First-principles data

CdSnSTe (space group No. 6) by r2SCAN (remark: doubtful: it includes the strain energy of another functional's geometry) → energy relative to the P21/m order 4.591 meV/atom
SbSO (space group I4/mmm), at 2 GPa by PBEsol → density of states within about 0.2 eV of the Fermi level 0.104 states/eV per atom
Cu2AlBS4 (space group No. 1) by PBEsol → volume 16.0 Å³ per atom
NaAu2As (space group No. 63) by PET-MAD-S 1.6+D3(BJ) (machine-learned potential) → shear modulus (Hill average) 12.27 GPa, Young's modulus (Hill average) 33.47 GPa, Poisson's ratio (Hill average) 0.364, longitudinal speed of sound in a polycrystal 2.466 km/s, transverse speed of sound in a polycrystal 1.141 km/s, elastic Debye temperature 137.3 K
Ruddlesden-Popper barium orthostannate, [110], [001] shear strain component = +1.5% by rigid-ion Morse (force field) → energy relative to the unstrained cell 0.351 meV/atom, shear stress 0.458 GPa
RbLiWO4 (space group No. 173) by HSE06 → calculated band gap 6.23 eV
CClN (space group No. 107) by BLYP+D3 (remark: doubtful: it relaxed to a cell whose proportions differ from the given one's by over 8%) → hole mass (harmonic mean over directions) 1.512 m_e
Pt3AgCu4 (space group P2/m) by r2SCAN (remark: doubtful: it includes the strain energy of another functional's geometry) → energy of formation -0.10 eV per atom